DFT-r2SCAN run on YAg2Zn2(AsO4)3 (I41/acd) finished: density = 5.88 g/cm³, energy above competing phases = 46 meV/atom, cohesive energy = 4.38 eV/atom